When an O atom (neighbours Ga at 1.88 Å (which has 4 O), Ga at 1.95 Å (5 O), Ga at 1.95 Å (4 O); 3.85 Å from the defect) at an O vacancy (charge 0; the missing O was bonded to 2 Ga and 1 Zn; nearest metals Ga at 1.5 Å, Ga at 1.6 Å, Zn at 2.7 Å, Ga at 3.0 Å and Ga at 3.5 Å) in amorphous InGaZnO_x (In/Ga/Zn molar ratio 1/4/1) is calculated with LAK with a full core hole on r2SCAN geometries (remark: such values missed their lab check; a learned potential made the glass), the O K-edge absorption onset shift relative to the same atom without the defect is 0.60 eV and the O K-edge absorption centroid shift relative to the same atom without the defect is -0.10 eV. When an O atom (of a hydroxyl; neighbours Ga at 1.86 Å (which has 4 O), In at 2.09 Å (6 O); H at 1.034 Å; 1.03 Å from the defect) at interstitial H (charge +1; as a hydroxyl; nearest metals Ga at 2.5 Å, Ga at 2.5 Å, In at 2.6 Å, Ga at 2.7 Å and In at 3.1 Å) in amorphous InGaZnO_x (In/Ga/Zn molar ratio 2/2/1) is calculated with r2SCAN with half a core hole (remark: such values missed their lab check; a learned potential made the glass), the O K-edge absorption onset shift relative to the same atom without the defect is 1.73 eV and the O K-edge absorption centroid shift relative to the same atom without the defect is 1.51 eV. When an O atom (neighbours Ga at 1.84 Å (which has 4 O), Ga at 1.89 Å (4 O), Ga at 1.92 Å (4 O); 2.33 Å from the defect) at an O vacancy (charge +2; the missing O was bonded to 3 Ga; nearest metals Ga at 1.9 Å, Ga at 2.2 Å, Ga at 2.3 Å, Ga at 3.0 Å and Ga at 3.5 Å) in amorphous oxide of Ga and Zn in the atomic ratio 5:1 is calculated with LAK with a full core hole on r2SCAN geometries (remark: such values missed their lab check; a learned potential made the glass), the O K-edge absorption onset shift relative to the same atom without the defect is 0.85 eV and the O K-edge absorption centroid shift relative to the same atom without the defect is 0.29 eV. We ran LAK with a full core hole on r2SCAN geometries on an O atom (neighbours Ga at 1.89 Å (which has 4 O), Zn at 2.00 Å (4 O), In at 2.15 Å (5 O), Zn at 2.16 Å (3 O); 2.4 Å from the defect) at an O vacancy (charge 0; the missing O was bonded to 1 Ga and 3 Zn; nearest metals Zn at 1.5 Å, Ga at 2.2 Å, Zn at 2.4 Å, Zn at 2.6 Å and Ga at 3.1 Å) in amorphous InGaZnO_x (In/Ga/Zn molar ratio 1/3/6) (remark: such values missed their lab check; a learned potential made the glass; it may ionize in a larger cell) and found that its O K-edge absorption onset shift relative to the same atom without the defect is -0.69 eV and its O K-edge absorption centroid shift relative to the same atom without the defect is -0.39 eV. When an O atom (neighbours Ga at 1.82 Å (which has 4 O), Ga at 2.08 Å (4 O), In at 2.15 Å (6 O), In at 2.27 Å (6 O); 2.36 Å from the defect) at an O vacancy (charge 0; the missing O was bonded to 1 In and 2 Ga; nearest metals In at 1.5 Å, Ga at 1.8 Å, Ga at 2.5 Å, Ga at 3.0 Å and Ga at 3.6 Å) in amorphous oxide of In and Ga in the atomic ratio 1:1 is calculated with r2SCAN with a full core hole (remark: such values missed their lab check; a learned potential made the glass), the O K-edge absorption onset shift relative to the same atom without the defect is -0.53 eV and the O K-edge absorption centroid shift relative to the same atom without the defect is -0.31 eV. We ran r2SCAN with half a core hole on an O atom (neighbours Zn at 1.88 Å (which has 3 O), In at 2.18 Å (5 O), In at 2.29 Å (6 O), In at 2.36 Å (6 O); 2.85 Å from the defect) at an O vacancy (charge +2; the missing O was bonded to 2 In and 1 Zn; nearest metals In at 2.4 Å, Zn at 2.5 Å, In at 2.6 Å, In at 3.3 Å and In at 3.6 Å) in amorphous In-Ga-Zn oxide (In:Ga:Zn = 10:1:1) (remark: such values missed their lab check; a learned potential made the glass; the structure isn't a minimum in HSE06; includes a lasting rearrangement of the glass) and found that its O K-edge absorption onset shift relative to the same atom without the defect is -0.68 eV and its O K-edge absorption centroid shift relative to the same atom without the defect is -0.21 eV. When an O atom (neighbours Ga at 1.85 Å (which has 4 O), Ga at 1.94 Å (4 O), Ga at 2.00 Å (5 O), Zn at 2.13 Å (4 O); 3.28 Å from the defect) at an O vacancy (charge +2; the missing O was bonded to 2 Ga and 1 Zn; nearest metals Ga at 2.7 Å, Ga at 3.2 Å, Ga at 3.3 Å, Zn at 3.4 Å and Ga at 3.5 Å) in amorphous Ga-Zn oxide (Ga:Zn = 1:1) is calculated with r2SCAN with a full core hole (remark: such values missed their lab check; a learned potential made the glass; includes a lasting rearrangement of the glass), the O K-edge absorption onset shift relative to the same atom without the defect is -0.08 eV and the O K-edge absorption centroid shift relative to the same atom without the defect is 0.52 eV. When an O atom (neighbours Ga at 1.90 Å (which has 4 O), Ga at 1.90 Å (4 O), Ga at 2.01 Å (5 O), Zn at 2.22 Å (5 O); 2.72 Å from the defect) at an O vacancy (charge +2; the missing O was bonded to 2 Ga and 1 Zn; nearest metals Zn at 2.4 Å, Ga at 2.5 Å, Ga at 2.8 Å, Ga at 2.9 Å and Zn at 3.3 Å) in amorphous Ga-Zn oxide (Ga:Zn = 2:1) is calculated with LAK with a full core hole on r2SCAN geometries (remark: such values missed their lab check; a learned potential made the glass), the O K-edge absorption onset shift relative to the same atom without the defect is -0.18 eV and the O K-edge absorption centroid shift relative to the same atom without the defect is 0.11 eV. We ran r2SCAN with a full core hole on an O atom (neighbours Zn at 1.96 Å (which has 4 O), Zn at 1.98 Å (4 O), Zn at 2.03 Å (4 O), In at 2.20 Å (5 O); 2.44 Å from the defect) at an O vacancy (charge 0; the missing O was bonded to 2 In and 2 Zn; nearest metals In at 1.6 Å, In at 1.9 Å, Zn at 2.3 Å, Zn at 2.7 Å and Zn at 2.9 Å) in amorphous InGaZnO_x (In/Ga/Zn molar ratio 5/1/6) (remark: such values missed their lab check; a learned potential made the glass) and found that its O K-edge absorption onset shift relative to the same atom without the defect is -0.08 eV and its O K-edge absorption centroid shift relative to the same atom without the defect is -0.44 eV. When an O atom (neighbours Zn at 1.87 Å (which has 3 O), Zn at 1.94 Å (4 O), Zn at 2.03 Å (4 O), Zn at 2.14 Å (4 O); 2.28 Å from the defect) at an O vacancy (charge +2; the missing O was bonded to 1 In and 2 Zn; nearest metals Zn at 2.1 Å, Zn at 2.1 Å, In at 2.5 Å, In at 3.4 Å and Zn at 3.5 Å) in amorphous oxide of In and Zn in the atomic ratio 1:1 is calculated with LAK with a full core hole on r2SCAN geometries (remark: such values missed their lab check; a learned potential made the glass), the O K-edge absorption onset shift relative to the same atom without the defect is -0.26 eV and the O K-edge absorption centroid shift relative to the same atom without the defect is -0.14 eV. We ran r2SCAN with half a core hole on an O atom (neighbours Ga at 1.90 Å (which has 4 O), Ga at 1.94 Å (4 O), Ga at 1.98 Å (5 O); 1.47 Å from the defect) at an O vacancy (charge +2; the missing O was bonded to 4 Ga; nearest metals Ga at 2.1 Å, Ga at 2.1 Å, Ga at 2.3 Å, Ga at 2.4 Å and Ga at 3.1 Å) in amorphous Ga2O3 (remark: such values missed their lab check; a learned potential made the glass) and found that its O K-edge absorption onset shift relative to the same atom without the defect is -0.02 eV and its O K-edge absorption centroid shift relative to the same atom without the defect is -0.29 eV. We ran r2SCAN with a full core hole on an O atom (of a hydroxyl; neighbours Ga at 1.93 Å (which has 5 O), In at 2.23 Å (6 O); H at 0.987 Å; 0.99 Å from the defect) at interstitial H (charge +1; as a hydroxyl; nearest metals Ga at 2.4 Å, In at 2.6 Å, Ga at 2.7 Å, Ga at 3.1 Å and Ga at 3.2 Å) in amorphous InGaZnO_x (In/Ga/Zn molar ratio 3/2/1) (remark: such values missed their lab check; a learned potential made the glass; includes a lasting rearrangement of the glass) and found that its O K-edge absorption onset shift relative to the same atom without the defect is 1.99 eV and its O K-edge absorption centroid shift relative to the same atom without the defect is 0.90 eV. We ran LAK with a full core hole on r2SCAN geometries on an O atom (neighbours Ga at 1.78 Å (which has 4 O), Ga at 1.80 Å (4 O); 3.77 Å from the defect) at an O vacancy (charge 0; the missing O was bonded to 1 In and 2 Ga; nearest metals Ga at 1.4 Å, Ga at 1.5 Å, In at 3.3 Å, In at 3.4 Å and Ga at 3.5 Å) in amorphous InGaZnO_x (In/Ga/Zn molar ratio 1/2/1) (remark: such values missed their lab check; a learned potential made the glass; includes a lasting rearrangement of the glass) and found that its O K-edge absorption onset shift relative to the same atom without the defect is -0.62 eV and its O K-edge absorption centroid shift relative to the same atom without the defect is -0.08 eV. When an O atom (neighbours Zn at 1.91 Å (which has 4 O), In at 2.07 Å (4 O), In at 2.20 Å (5 O); 2.87 Å from the defect) at an O vacancy (charge 0; the missing O was bonded to 3 In; nearest metals In at 1.8 Å, In at 1.9 Å, In at 2.3 Å, Ga at 3.2 Å and Zn at 3.6 Å) in amorphous InGaZnO4 of low density (4.75 g/cm³) is calculated with r2SCAN with half a core hole (remark: such values missed their lab check; a learned potential made the glass), the O K-edge absorption onset shift relative to the same atom without the defect is -0.79 eV and the O K-edge absorption centroid shift relative to the same atom without the defect is -0.17 eV. We ran r2SCAN with a full core hole on an O atom (neighbours Zn at 1.88 Å (which has 4 O), In at 2.02 Å (5 O), In at 2.08 Å (6 O); 3.49 Å from the defect) at an O vacancy (charge +2; the missing O was bonded to 4 In; nearest metals In at 2.3 Å, In at 2.7 Å, In at 2.7 Å, In at 2.9 Å and In at 3.5 Å) in amorphous oxide of In and Zn in the atomic ratio 5:1 (remark: such values missed their lab check; a learned potential made the glass; includes a lasting rearrangement of the glass) and found that its O K-edge absorption onset shift relative to the same atom without the defect is -0.11 eV and its O K-edge absorption centroid shift relative to the same atom without the defect is 0.06 eV. We ran r2SCAN with half a core hole on an O atom (neighbours Zn at 1.86 Å (which has 3 O), Zn at 1.95 Å (4 O), Zn at 2.14 Å (4 O), In at 2.17 Å (5 O); 2.46 Å from the defect) at an O vacancy (charge +2; the missing O was bonded to 1 In and 3 Zn; nearest metals Zn at 2.0 Å, Zn at 2.2 Å, Zn at 2.5 Å, In at 2.6 Å and In at 3.3 Å) in amorphous oxide of In and Zn in the atomic ratio 1:5 (remark: such values missed their lab check; a learned potential made the glass) and found that its O K-edge absorption onset shift relative to the same atom without the defect is -0.62 eV and its O K-edge absorption centroid shift relative to the same atom without the defect is -0.32 eV.